DFT results

| Compound | Space group | Theory | DOS(EF) [per eV per atom] |
|---|---|---|---|
| Ru2NiV3 | Cmmm, No. 65 | r2SCAN | 0.73 |
| iron monoboride | I41/amd, No. 141 | r2SCAN | 0.42 |
| Au4Nb | I4/mmm, No. 139 | r2SCAN | 0.47 |
| Au2Co3Ta2 | R-3m, No. 166 | r2SCAN | 0.47 |